Calculated properties

Formula & Symmetry & Functional & Lowest ω$_{opt}$(Γ) (< 0 if imaginary) [cm-1] \\
\hline
CoMn$_{3}$W$_{2}$ & R$\bar{3}$m & SevenNet-0 (machine-learned potential) & 65.95 \\
Te$_{4}$Ti$_{2}$Zn & C2/m & PET-OMat-S (machine-learned potential) & 48.51 \\